First-principles data

At the HSE level, C replacing O, with added F, close to the interface of the a-SiO2/a-InGaZnO4 heterostructure, model no. 2 (1.9 Å into the amorphous InGaZnO4 from interface 1) (remark: one site in one model; one charge is only metastable; the glass itself may hold the carrier; includes a wider rearrangement of the stack; its depth differs with its charge; this method missed its lab check) shows a +3/+2 CTL referenced to the VBM of amorphous InGaZnO4 of 3.40 eV.